Calculated properties

compound; symmetry; method; remark; result
Na₂Cu₂TeO₆; C2/m, #12; r2SCAN meta-GGA; -; theoretical band gap 1.61 eV
BiSbS3; C2/m; rVV10; doubtful: it includes the strain energy of another functional's geometry; formation energy -0.38 eV/atom